Simulation summary

Calculations on In₅RhSc in P4/mmm with MS1 (remark: doubtful: it includes the strain energy of another functional's geometry) yield a ΔEf of -0.45 eV/atom.